Computed values

Within r²SCAN, the (100) facet of CaSn4Se6 (Cmm2) (8.7 Å film) is found to have an E_vac − E_F of 4.9 eV.
Within GGA-PBEsol, a neutral vacant silver site in Mo4Pt3Ag (Cmm2) (32-atom cell, from the pure elements) is found to have a formation enthalpy of 1.3 eV.
MgTi2Sn (P4/mmm) was studied in r2SCAN-L, where its density of electronic states g(E) within roughly 0.4 eV on either side of the Fermi level equals 0.980 states/eV per atom.
Substitutional palladium on the silicon site in Hf3Si2 (P4/mbm) (1 in 12) was studied in HSE, where its ΔE_sub equals 1.2 eV.
Within GGA-PBEsol, the (010) facet of ordered PbS0.2Se0.4Te0.4 (C2/m) (6.6 Å film) is found to have an E_vac − E_F of 4.3 eV.
Substitutional tin on the gallium site in V3GaC2 (P63/mmc) (1 in 8) was studied in HSE (remark: doubtful: it includes the strain energy of another functional's geometry), where its ΔE_sub equals 1.0 eV.
The (10-10) facet of NbCoP (P-62m) (5.2 Å film) was studied in r²SCAN, where its density of electronic states g(E) within roughly 0.2 eV on either side of the Fermi level equals 1.243 states/eV per atom.
Within r²SCAN, the (100) facet of Zr2Sb (I4/mmm) (4.1 Å film) is found to have an E_vac − E_F of 3.6 eV.
ordered Al0.5In0.5GaO3 (P31) was studied in r²SCAN, where its V/N equals 14 Å3/atom.
Within r²SCAN, Fe3W (Pm-3m) is found to have a density of electronic states g(E) within roughly 0.4 eV on either side of the Fermi level of 0.693 states/eV per atom, a spin polarisation near the Fermi level of -51.78 % and a maximum atom-resolved spin moment of 1.698 Bohr magnetons.
ordered Ga0.25Al0.75P0.75Sb0.25 (P3m1) was studied in HSE, where its computed max. energy gap near E_F equals 0.620 eV and its computed ε(lowest unoccupied) − ε(highest occupied) equals 0.620 eV.
Within GGA-PBEsol, the (100) facet of PdAgF4 (C2/m) (3.6 Å film) is found to have a nearest-neighbor distance averaged over all atoms of 2.042 angstrom, a film thickness measured between the outermost atomic centers of 2.380 angstrom and a shortest interatomic distance of 1.985 angstrom.
The (100) facet of K2SnBr4 (C2/m) (12.4 Å film) was studied in DFT-LDA, where its VBM depth below vacuum equals 6.6 eV.
Within r²SCAN, Ti4CoBi2 (I4/mcm) is found to have a density of electronic states g(E) within roughly 0.4 eV on either side of the Fermi level of 0.845 states/eV per atom.
The (10-10) facet of MoCr2 (P63/mmc) (8.2 Å film) was studied in GGA-PBEsol, where its E_vac − E_F equals 4.5 eV.
Within r2SCAN+rVV10, substitutional tantalum on the titanium site in ZrTi2N4 (Cmcm) (1 in 12) is found to have a ΔE_sub of -0.1 eV.
Within GGA-PBEsol, Ti3RhCo8 (P2/m) (remark: doubtful: two programs disagree under PBEsol) is found to have a density of electronic states g(E) within roughly 0.4 eV on either side of the Fermi level of 1.326 states/eV per atom and a spin polarisation near the Fermi level of -11.67 %.
Within HSE, the (110) facet of PdNi3B2 (Fmm2) (7.5 Å film) (remark: doubtful: the cells may differ in a second way, such as a distortion that only some of them made, so their differences needn't come from the stated change) is found to have a density of electronic states g(E) within roughly 0.2 eV on either side of the Fermi level of 0.304 states/eV per atom.
The (100) facet of NaSr3Sb2H (Immm) (4.7 Å film) was studied in HISS, where its VBM depth below vacuum equals 2.8 eV.
IrPdSi2 (P21/m) was studied in HISS, where its density of electronic states g(E) within roughly 0.2 eV on either side of the Fermi level equals 0.126 states/eV per atom.
Within LDA (VWN)+SOC, LaPt4Au8 (I4/mmm) is found to have a density of electronic states g(E) within roughly 0.4 eV on either side of the Fermi level of 0.454 states/eV per atom.
Within DFT-LDA, an atomically thin sheet of ordered Hf0.5Zr0.5SnSe4 (remark: doubtful) is found to have an E_vac − E_F of 6.1 eV.
YLuS3 (Cmcm) was studied in HSE, where its computed max. energy gap near E_F equals 1.565 eV and its computed ε(lowest unoccupied) − ε(highest occupied) equals 1.565 eV.
The (110) facet of Sc2RuBi (P4/mmm) (6.9 Å film) was studied in DFT-LDA, where its E_vac − E_F equals 4.1 eV.